Calculated properties

When the Al(CH3O)F2···CH3OH precursor complex on the gas-phase protolysis pathway to Al(CH3O)2F + HF (spin-zero state) is calculated with ωB97X-D3(BJ), the hydrogen–fluorine distance for the bond that the reaction forms is 3.30 angstrom and the MBO of the H–F bond that forms in the reaction is 0.00.

We ran ωB97X-D3(BJ) on the transition state of the gas-phase protolysis RuO(NH2)F3 + NH3 → RuO(NH2)2F2 + HF (singlet path) and found that its forming H–F bond length is 1.15 angstrom and its Mayer bond order of the developing hydrogen–fluorine bond is 0.49.

When the reactant complex of the gas-phase protolysis Ta(NH2)3F2 + NH3 → Ta(NH2)4F + HF (singlet) is calculated with ωB97X-D3(BJ), the hydrogen–fluorine distance for the bond that the reaction forms is 2.35 angstrom and the MBO of the H–F bond that forms in the reaction is 0.00.